Simulation summary

Formula  System  Functional  Remark  log10(forward TOF / s⁻¹) at 400 °C, without the back reaction
bare Mo(110)  reaction MoO2Cl2 → MoO2Cl* + Cl* at a full inhibitor layer of benzoic acid (bound by PhCOOH → C7H5O2* + ½ H2; 2.0 per nm²), less one molecule per cell,, 1.54 nm² cell, gas at 10 Pa  transition-state theory on r²SCAN+rVV10  not checked against measurements; with estimated vibrations  4.2